- Cu Σ5(210) GB with interstitial S (site 3) and C substituting for Cu at the small-volume site in the 2× supercell: DFT (r2SCAN) segregation energy per defect -0.52 eV, boundary energy 0.42 J/m², excess volume 1.11 Å
- a Σ19(116) grain boundary in W with Cl for its roomy atom: r²SCAN (our DFT code, on a learned potential's structure, mesh ang: 24, spin orbit: True) segregation energy per defect -3.32 eV
- O2 on Pd(111), with oxygen at 1/2 ML: r²SCAN (VASP, free layers: 2, k points: 12, layers: 4) O2 dissociation barrier 1.84 eV, O2 dissociative adsorption energy 0.55 eV, work function before O2 arrives 6.28 eV
- InH insertion into H3Si-OH: CCSD(T) (PySCF, basis: cc-pV(T+d)Z) binding energy of the complex 17.31 kJ/mol
- Σ17(410) boundary in copper missing its tightly packed atom: r²SCAN (CP2K, on a learned potential's structure, mesh ang: 28, transmission mesh ang: 130) specific resistance 0.147 fΩ m²
- S for Si in the film (site 1, with 3 Ge and 1 Si as neighbours) at a contact of amorphous Ti0.50(Si,Ge)0.50 on Si0.5Ge0.5, wide sample 1: DFT (r2SCAN) volume added by the dopant 1.10 Å³, energy left once the dopant is taken out 0.00067 eV, volume change left once the dopant is taken out, in size 0.19 Å³
- chemisorbed O on 1 ML Rh/Os(0001) strained by +1.6%: BEEF-vdW (Quantum ESPRESSO) O adsorption energy at 1/4 ML -1.74 eV, change in work function at 1/4 ML 0.64 eV
- O/Re(0001) (ε = +5%): RPA (VASP) O adsorption energy from 1/2 to 1 ML -3.38 eV
- oxygen on a monolayer of Zr on Hf on Zr(0001) at -1.3% strain: the mean of r²SCAN and BEEF-vdW O adsorption energy at 1/4 ML -5.91 eV, O adsorption energy from 1/4 to 1/2 ML -5.76 eV, O adsorption energy from 1/2 to 1 ML -5.10 eV, energy of swapping the top two layers under oxygen -0.052 eV/atom
- O-decorated Σ11(113) boundary in Co (interstitial position 1): r²SCAN (VASP, cutoff ev: 450, mesh ang: 32) segregation energy per defect -0.56 eV, boundary energy -0.32 J/m²
- (11-22) Ru GB with O solute in interstitial void 1: PET-MAD (a learned potential) segregation energy per defect -0.51 eV, boundary energy 0.19 J/m², excess volume 0.309 Å
- Sb impurity occupying Si site 8 in the amorphous Ti0.50Si0.50 contact film on Si (sample 1, neighbouring atoms: 7 Ti and 1 Si): HSE06 + SOC segregation energy from the bulk -0.12 eV, shift of the electron barrier -0.022 eV